First-principles data

Calculations on Cd4Mg2S3Se3 (P-3m1) with DFT (r2SCAN) yield a density of 5.538 g/cm³, a mean distance to the nearest neighbour of 2.737 Å, a lattice constant a of 3.879 Å, a lattice constant c of 19.13 Å and a mean distance from the Mg site to its 6 nearest neighbours of 2.665 Å.

With rSCAN, we obtain for Pb2ZrTiO6 (P4mm) (remark: doubtful: it includes the strain energy of another functional's geometry) a formation energy of -2.7 eV/atom.

Calculations on cubic SrSnO3 (Pm-3m) with DFT (r2SCAN) yield a density of 6.278 g/cm³, a mean distance to the nearest neighbour of 2.202 Å, a lattice constant a of 4.067 Å and a mean distance from the Sn site to its 6 nearest neighbours of 2.034 Å. Experimentally, SrSnO3 (orthorhombic, Pnma) has a density of 6.56 g/cm³ (powder, X-ray density).

Calculations on HoNiSn4 (Cmmm) with DFT (PBE) yield a lattice constant a of 4.406 Å, a lattice constant b of 28.57 Å and a lattice constant c of 4.483 Å.

Calculations on rock-salt CaS (under uniaxial strain of +2% in the [001] direction, other dimensions fixed) with DFT (PBE) yield a static dielectric constant of 13. Measurements on unstrained CaS (Fm-3m) find a static permittivity of 9.3.

With DFT (PBEsol), we obtain for SnTiO3 (Amm2) a hole mass (harmonic mean over directions) of 0.439 m_e.

With PBEsol+D3(BJ), we obtain for InAlN2 (P3m1) (+3% biaxial strain in the (0001) plane) a calculated band gap of 0.9 eV. In experiments on Al0.5In0.5N (alloy, wurtzite, P63mc), the optical gap is 2.56 eV (film, sputtered on sapphire, degenerate n-type 10^20-10^21 cm-3, Burstein-Moss shifted).

Calculations on In3GaN4 (P3m1) with hybrid DFT (HSE06) yield a calculated smallest direct gap of 0.874 eV.

Calculations on NbAl (Cmmm) with WC yield a volume of 16 Å³/atom.

Calculations on Li6ZnCl8 (Fm-3m) with DFT (PBEsol) yield a volume of 18 Å³/atom.

Calculations on CdPTe3 (C2/m) ((001) plane strained biaxially by +3.6%) with PBE+D3(BJ) (remark: doubtful: the gap is so narrow that the bands may be inverted) yield a hole mass (harmonic mean over directions) of 0.429 m_e.

Calculations on MgCdS2 (R-3m) (-1.6% uniaxial strain along [11-20]) with PBE+D4 (remark: doubtful) yield an electron effective mass of 0.29 m_e.